Calculated properties

* HgCd3Se2Te2 (space group R3m, #160): MACE-MPA-0 (machine-learned potential) energy of formation -0.47 eV/atom
* Nb2Co4Al3 (space group P-3m1, #164): LDA (remark: doubtful) energy of formation -0.37 eV/atom
* MgC4O4 (space group I41/amd, #141): r2SCAN energy of formation -1.08 eV/atom
* V2Ga (space group Cmcm, #63): HSE06 (remark: doubtful: it includes the strain energy of another functional's geometry) energy of formation -0.29 eV/atom
* CdSiH6 (space group R-3, #148): r2SCAN energy of formation 0.19 eV/atom
* Gd3Fe3AlGa2 (space group Amm2, #38): PET-OMat-S (machine-learned potential) energy of formation -0.21 eV/atom
* LuNiPd3In (space group R3m, #160): PET-OMat-S (machine-learned potential) energy of formation -0.60 eV/atom
* Li6H2ClF3 (space group Cm): r2SCAN+D3(BJ) energy of formation -2.03 eV/atom
* Nb3MnFe2 (space group P4/mmm): RPA@PBEsol (remark: doubtful: it includes the strain energy of another functional's geometry) energy of formation -0.04 eV/atom
* PbBi3Fe3TiO12 (space group R3, #146): HSE06 energy of formation -1.63 eV/atom
* NbMoCo8Al2 (space group P3m1, #156): PBEsol energy of formation -0.17 eV/atom
* CaSnF6 (space group Fm-3m, #225): LDA (remark: doubtful: it includes the strain energy of another functional's geometry) energy of formation -3.25 eV/atom
* Au2PdSn4 (space group R-3m, #166): MS-PBEl (remark: doubtful: it includes the strain energy of another functional's geometry) energy of formation -0.31 eV/atom
* Al3GaGe4Se4 (space group R-3m, #166): r2SCAN+D3(BJ) energy of formation -0.54 eV/atom
* Hf2Ni2Zn3 (space group C2/m): r2SCAN energy of formation -0.40 eV/atom
* RbK2Cu3As2 (space group R-3m, #166): LDA (remark: doubtful: it includes the strain energy of another functional's geometry) energy of formation -0.27 eV/atom
* B4N2PAs (space group Cm): MS-B86bl (remark: doubtful: it includes the strain energy of another functional's geometry) energy of formation -0.01 eV/atom
* aluminate sodalite Sr4Al6O12S: PBEsol energy of formation -3.04 eV/atom
* Hf4Ni3 (space group P6/mmm, #191): LDA energy of formation -0.32 eV/atom
* YZr2Co4Zn (space group R-3m, #166): r2SCAN energy of formation -0.16 eV/atom
* CaMgAuSi2 (space group I-4m2, #119): r2SCAN+rVV10 energy of formation -0.52 eV/atom
* CoNi4Cu3 (space group Cmm2, #35): r2SCAN (remark: doubtful: it includes the strain energy of another functional's geometry) energy of formation 0.07 eV/atom
* PtNi3Ge2 (space group P3m1): r2SCAN (remark: doubtful: it includes the strain energy of another functional's geometry) energy of formation -0.25 eV/atom
* Nb2WVS8 (space group Cmmm, #65): PBEsol energy of formation -0.81 eV/atom